Computed values

compound; symmetry; case; method; remark; result
heavily doped GaP (F-43m) with 3.12% substitution of Ga by Mg ([Mg] = 7.7×10²⁰ cm⁻³); -; neutral dopants in a periodic supercell, undoped r2SCAN lattice parameters, without SOC; TASK on r²SCAN geometries; not checked against measurements; M_rms·V_cell for dopant scattering of holes (q = 0.58 Å⁻¹, states 0.27 eV from E_v) 47 eV Å³
TiSi2; Cmcm; Ag on Si's site, the lowest of the inequivalent sites, rich limits set by the pure elements or spontaneous vacancies, ignoring other compounds; PBEsol on r²SCAN geometries; not checked against measurements; "heat of solution of bulk silver at the Ti-rich limit -0.11 eV; heat of solution of bulk silver at the Si-rich limit 0.90 eV"
H₂O₂* → OOH* + H* on Ir(111) precovered with 2.9 CH₂CHCH₂/nm²; -; surface cell area 1.03 nm²; harmonic transition-state theory on r²SCAN+rVV10//rev-vdW-DF2; the same calculation in rev-vdW-DF2 missed its lab check on clean surfaces' barriers; "base-10 logarithm of the forward reaction rate constant in s⁻¹ at 200 °C 8.5; base-10 logarithm of the forward reaction rate constant in s⁻¹ at 300 °C 9.1; base-10 logarithm of the forward reaction rate constant in s⁻¹ at 400 °C 9.5"
interstitial hydrogen in amorphous gallium tin zinc oxide (Ga:Sn:Zn = 1:2:4); -; -; HSE06 (relaxed in HSE06); "a learned potential made the glass; not checked against measurements; the RPA puts such levels lower in energy"; "standard deviation over sites of the Fermi level at which charge states +1 and -1 have equal formation energy 0.25 eV; standard deviation of the (+1/-1) charge transition level over sites, after any downhill hop in each charge state 0.25 eV; standard deviation of ε(+1/-1) across sites (hydride only for q = -1) 0.18 eV"
hydroxylated monoclinic HfO2(-111), with 2.3 terminal OH and 2.3 bridging OH per nm²; -; "band of the torsion of OH bonded to Hf (mixed with the Hf-O stretch of OH bonded to Hf; motion of the slab's own bonds; 2 modes per cell) at the reacting site before the step O-H* + MoF6 → O-MoF5* + HF, 1.3 nm² cell"; r²SCAN+rVV10; "other bonds also changed, which the equation doesn't show; less sure, as it couples to atoms that were held"; share of the assigned vibration in the band 38 %
Ge(111):H (1 H per top Ge); -; etch step (*Ge)Ge(OH)3 + HCl(g) → *GeH + GeCl(OH)3(g) (HCl breaking the last Ge-Ge back bond), 1.25 nm² surface cell; HSE06-D3(BJ)//r²SCAN+rVV10; not checked against measurements; "adsorption energy E_ads before reaction (negative = exothermic) -0.44 eV; net energy change from isolated reactants to isolated products 0.19 eV; energy of the adsorbed products relative to the separated reactants -0.19 eV; E_des of the gaseous product 0.37 eV"
interstitial hydrogen in amorphous indium zinc oxide (In:Zn = 1:2); -; model 3 (156 atoms/cell), Fermi level at E_C, reservoir ½H₂; HSE06 (relaxed in HSE06); "a learned potential made the glass; the activation energy is too high, to judge by measurements"; formation plus migration energy for long-range diffusion, from the lowest-energy site, charge state +1 -0.08 eV
a-InGaZnO (In:Ga:Zn = 2:1:3); -; "Ga atom (bonded to 5 O; 3.29 Å from the defect) at two interstitial H from a split H2 (charge 0; as one H on metal and a hydroxyl; the metals nearest to either H are Zn at 1.7 Å, Zn at 1.8 Å, Zn at 2.2 Å, In at 2.6 Å and In at 2.8 Å)"; r²SCAN; "not checked against measurements; a learned potential made the glass; with the core hole its sign may differ"; "initial-state Ga 1s core-level binding energy shift relative to the Ga average in the defect-free film 0.10 eV; initial-state Ga 1s core-level binding energy shift relative to the same atom in the defect-free structure 0.03 eV"
single Pt atom adsorbed on the Al(111) surface at a biaxial tensile strain of 1.5%; -; -; r²SCAN+rVV10; the adatom is metastable, as it's lower once it enters or rearranges the surface; "nearest-neighbour distance to Al at the preferred adsorption site 2.36 Å; h_ad at the global-minimum site (zero at the clean surface's outermost atom) 1.59 Å; Bader charge at the lowest-energy site -1.98 e; abs(m_s) of the adatom from Hirshfeld partitioning, lowest-energy adsorption site 0.00 Bohr magnetons"
a-Ga-Zn-O (cation ratio Ga:Zn = 1:5); -; Ga atom (bonded to 4 O at 1.81 to 1.88 Å) (the lower in coupling of 2 such), melt-quench model no. 5, without defects; r²SCAN; "such values missed their lab check; a learned potential made the glass"; "⁷¹Ga NMR quadrupolar coupling parameter C_Q -12.4 MHz; quadrupolar asymmetry parameter η_Q 0.35"
amorphous InGaZnO₄ slab bearing 6.9 OH per square nanometer of surface; -; "band of the bend of OH bonded to two Zn (the lower in wavenumber of 2 such; one mode per cell) at the reacting site after the step O-H* + SiH3(NiPr2) → O-SiH3* + HNiPr2, cell area 1.2 nm²"; rev-vdW-DF2; "such values missed their lab check in r2SCAN+rVV10; one small patch, and a learned potential made the glass; the product may have lower forms; less sure, as it couples to atoms that were held"; ν̃_harm 720 cm⁻¹
wurtzite AlN; P6₃mc, hexagonal; C-Y pair (C_N–Y_Al), charge 0, spin 1/2, about C3v symmetry, nucleus: Al with 3 N at 1.88 to 1.89 Å and 1 C at 1.94 Å, 1.94 Å from the atom with the most spin, mean of 3 alike; r²SCAN on HSE06 geometries; the isotropic part lacks core polarization; "a_iso(²⁷Al) -31.3 MHz; b(²⁷Al) = (A_∥ − A_iso)/2 1.03 MHz"
pristine bixbyite Y₂O₃(111); -; "etch step *YBr + HBr(g) → *YBr-Br + H (on 1 O) (HBr splitting its H-Br bond; once the site has reacted with 1 HBr), 1.94 nm² surface cell"; HSE06-D3(BJ)//r²SCAN+rVV10; -; "calculated initial thin-slab band gap including surface states 4.38 eV; slab HOMO energy vs. vacuum before the reaction step -6.49 eV; lowest unoccupied orbital energy of the initial slab on the absolute vacuum scale -2.11 eV; calculated E_gap (thin slab, incl. surface states, products adsorbed) 3.83 eV"
inward diffusive transport of O at the mixed Ni–Si termination of NiSi(010); -; b < a < c setting, least strongly bound atom of a 10.4 nm⁻² O adlayer (6/cell), the rest staying adsorbed, lowest-energy surface site → lowest-energy site ≤ 2.15 Å deep; BEEF-vdW on rescaled rev-vdW-DF2 geometries; "not checked against measurements; a whole plane shifted sideways, so it may depend on the slab's size"; overall electronic energy barrier (w/o ZPVE) 2.46 eV
surface dissociation step HCHO* + * → CH₂* + O* on Hf/N-terminated HfN(100); -; -; RPBE//rev-vdW-DF2; not checked against measurements; reaction energy at infinite separation of the adsorbed species -0.28 eV
bare Rh(111); -; ordered monolayer of the thiol C11H25NS (R-SH → RS* + ½ H2, R = 11-aminoundecyl); r²SCAN+rVV10 on rev-vdW-DF2 geometries; this kind of calculation missed its lab check; molecular areal density of lowest energy per molecule (candidates 4.02, 4.6 and 5.36) 4.02 molecules/nm²